Simulation summary

According to r2SCAN, Ba₂Y₂O₅ (C2/m) has an average of the 5 shortest interatomic distances from the Y site of 2.300 Å.